First-principles data

crystal & space group & theory & result \\
\hline
Mg$_7$Sb & Fm$\bar{3}$m & r2SCAN meta-GGA & ε$_1$ at 633 nm -17; imaginary part of the relative permittivity at 633 nm 35 \\
Cu$_7$La$_8$O$_{19}$ & C2/c & r2SCAN+U & volume 13.1 Å³ per atom \\
AcTl$_5$S$_4$ & C2/m & r2SCAN+rVV10 & mean Tl Bader volume 31.2 Å³; mean Ac Bader volume 24.4 Å³; mean S Bader volume 30.0 Å³ \\
CaCoSi3 & I4mm & r2SCAN meta-GGA & reflectance trough wavelength 400 nm; dip reflectivity R$_{dip}$ 46 % \\
TiCu$_2$F$_8$ & C2/m & r2SCAN+U & mean Cu Bader volume 9.1 Å³; mean Ti Bader volume 6.5 Å³; mean F Bader volume 13.2 Å³ \\
Bi$_2$GaAu$_2$ & C2/m & r2SCAN meta-GGA & spectral width of the indefinite-permittivity range 0.00 eV; mean imaginary dielectric constant ε₂ due to interband transitions at wavelengths of 800 to 2500 nm 64 \\
C$_{17}$H$_{23}$NO$_4$ & P1 & r2SCAN+rVV10 & H–O nearest-neighbor distance 0.98 Å; C–H nearest-neighbor distance 1.08 Å; shortest C–C distance 1.39 Å; C–O nearest-neighbor distance 1.40 Å; O–N nearest-neighbor distance 1.45 Å \\
Y5ZnTe4 & I4/m & r2SCAN+rVV10 & principal component of the electric field gradient at the zinc site -0.47 ×10²¹ V/m²; asymmetry parameter of the electric field gradient at Zn 0.00; modulus of the zinc nuclear quadrupole coupling e²Qq/h 1.38 MHz; highest nuclear quadrupole resonance frequency of zinc 0.413 MHz; principal component of the electric field gradient at the tellurium site 4.90 ×10²¹ V/m²; asymmetry parameter of the electric field gradient at Te 0.46 \\
Ta10Ga6C & P-31m & r2SCAN meta-GGA & 11 component of the elastic stiffness tensor in Voigt notation 372 GPa; 12 component of the elastic stiffness tensor in Voigt notation 144 GPa; 13 component of the elastic stiffness tensor in Voigt notation 108 GPa; 33 component of the elastic stiffness tensor in Voigt notation 388 GPa; 44 component of the elastic stiffness tensor in Voigt notation 111 GPa; 15 component of the elastic stiffness tensor in Voigt notation 21.8 GPa \\
C26H14Cl2N2O4 & P-1 & r2SCAN+rVV10 & Pugh's ratio B/G 1.95; compressional wave velocity 5.12 km s⁻¹; transverse speed of sound 2.82 km s⁻¹; average sound velocity 3.15 km s⁻¹; Debye temperature 428 K; κ$_L$,min 1.2 W/m·K \\
KHgSb & P63/mmc & r2SCAN+rVV10 & Hg–Sb nearest-neighbor distance 2.78 Å; K–Hg nearest-neighbor distance 3.73 Å \\
Rh$_3$Ba & R$\bar{3}$m & r2SCAN meta-GGA & volume-specific absorption cross-section σ$_{abs}$/V of a small sphere in H₂O (400–700 nm) 16 μm²/μm³; volume-specific absorption cross-section σ$_{abs}$/V of a small sphere in H₂O (700–1350 nm) 4.0 μm²/μm³ \\
ZnIn2GeN4 & I-42m & GW (G₀W₀@r2SCAN) & computed smallest direct band-gap energy E$_g$,dir 1.52 eV; quasiparticle renormalization factor Z at the VBM 0.75; quasi-particle pole strength at the conduction band bottom 0.79; computed E$_g$ (with SOC) 1.52 eV; computed min. direct gap (incl. SOC) 1.52 eV \\
GaHfRh$_2$ & Fm$\bar{3}$m & r2SCAN meta-GGA & formation energy -0.94 eV per atom \\
Mg4PdPtSi2 & P-6m2 & r2SCAN meta-GGA & volume-specific absorption cross-section σ$_{abs}$/V of a small sphere in H₂O (400–700 nm) 14 μm²/μm³; volume-specific absorption cross-section σ$_{abs}$/V of a small sphere in H₂O (700–1350 nm) 6.0 μm²/μm³ \\
Na3AmF8 & I4/mmm & r2SCAN meta-GGA & shear modulus μ 24.1 GPa; elastic modulus (E) 62.3 GPa; Poisson ratio 0.29; ρ 4.97 g/cm3; bulk modulus B 50.4 GPa; universal anisotropy 0.86 \\